Computed values

With GGA-PBEsol, we obtain for a Li atom occupying a Cu lattice site (next to 4 Cu, 4 Mg and 4 Pd) in Mg2Pd3Cu3 in Pmmm (sublattice concentration 1/12) a substitution energy of -0.18 eV. With PET-MAD-S 1.6 (machine-learned potential), we obtain for a Pd atom occupying an Ag lattice site (next to 5 Ag and 7 Au) in Au7Ag5 in C2/m (sublattice concentration 1/15) a substitution energy of -0.17 eV. With GGA-PBEsol, we obtain for Si substituting for Al (next to 6 Al, 2 Ir and 5 Pd) in IrPd3Al4 in R3 (1 in 16) a substitution energy of 0.22 eV. Calculations on Ni substituting for Cu in Cu2Al3 in P-3m1 (1 in 12) with SevenNet-l3i5 (machine-learned potential) yield a substitution energy of -1.22 eV. With r²SCAN, we obtain for a Ge atom occupying a Ga lattice site in In2GaAl3As6 in P1 (sublattice concentration 1/4) (remark: doubtful) a substitution energy of 1.59 eV. Calculations on a Cr atom occupying a Pb lattice site in α-lead dioxide (sublattice concentration 1/8) with r2SCAN+rVV10 yield a substitution energy of -2.26 eV. Calculations on an O atom occupying a C lattice site (next to 2 Hf and 4 Zr) in HfZr6C2N5 in Imm2 (sublattice concentration 1/4) with GGA-PBEsol yield a substitution energy of -3.22 eV. With SevenNet-l3i5 (machine-learned potential), we obtain for a Cl atom occupying an O lattice site (site 2 of 4) in Sc3AlO6 in Cmc21 (sublattice concentration 1/24) a substitution energy of 4.05 eV. Calculations on a S atom occupying a N lattice site (next to 4 Sc and 1 Y) in YSc2N3 in Cmcm (sublattice concentration 1/18) with HSE (remark: doubtful: it includes the strain energy of another functional's geometry) yield a substitution energy of 1.04 eV. Calculations on a Zn atom occupying a Ga lattice site (site 4 of 5) in InGa5As3Sb3 in P1 (sublattice concentration 1/20) with r2SCAN+SOC (remark: doubtful: it includes the strain energy of another functional's geometry) yield a substitution energy of 0.40 eV. Calculations on a Cd atom occupying a Nb lattice site in C15 NbCr2 (sublattice concentration 1/8) with r²SCAN yield a substitution energy of 1.24 eV. With r²SCAN, we obtain for a Sb atom occupying a Te lattice site in BeCu2SiTe4 in I-42m (sublattice concentration 1/16) (remark: doubtful) a substitution energy of 0.74 eV. With LDA, we obtain for Bi substituting for Sb in Y3Cu3Sb4 in I-43d (1 in 16) (remark: doubtful: it includes the strain energy of another functional's geometry) a substitution energy of 0.52 eV. With r²SCAN, we obtain for Ti substituting for Ta in CuTa2O6 in Imm2 (1 in 8) a substitution energy of 1.68 eV. Calculations on a Pd atom occupying an Al lattice site (site 1 of 2) in D022 vanadium trialuminide in I4/mmm (sublattice concentration 1/27) with HSE yield a substitution energy of 0.61 eV. Calculations on a Ca atom occupying a Sn lattice site in cadmium stannate in Pbam (sublattice concentration 1/4) with r²SCAN yield a substitution energy of 1.88 eV. Calculations on Mg substituting for Hf in cotunnite HfO2 in Pnma (1 in 8) with r2SCAN+rVV10 (remark: doubtful: it includes the strain energy of another functional's geometry) yield a substitution energy of 7.69 eV. With GGA-PBEsol, we obtain for Si substituting for Ge in Mg2AgGeTe4 in I-42m (1 in 5) a substitution energy of 0.03 eV. With HSE, we obtain for a W atom occupying a Mo lattice site in Nb7Mo in I4/mmm (sublattice concentration 1/4) a substitution energy of 0.17 eV. With LDA, we obtain for a La atom occupying a Hf lattice site in Hf4Co7Ge6 in Im-3m (sublattice concentration 1/8) (remark: doubtful: it includes the strain energy of another functional's geometry) a substitution energy of 1.63 eV. Calculations on a Nb atom occupying a Ti lattice site in CaTiSb2 in R-3m (sublattice concentration 1/7) with BEEF-vdW (remark: doubtful: it includes the strain energy of another functional's geometry) yield a substitution energy of 1.02 eV. With GGA-PBEsol, we obtain for an Al atom occupying a Nb lattice site in Cr3Si-type Nb3Pt (sublattice concentration 1/24) a substitution energy of -0.42 eV. Calculations on Pb on a lattice site (14-fold site) in omega-phase titanium (sublattice concentration 1/36) with r2SCAN+SOC (remark: doubtful: it includes the strain energy of another functional's geometry) yield a substitution energy of 0.00 eV. Calculations on Ti substituting for Nb (next to 12 Nb, 1 Pd and 1 W) in Nb6WPd in I4/mmm (1 in 24) with PET-MAD-S 1.6 (machine-learned potential) yield a substitution energy of -0.05 eV.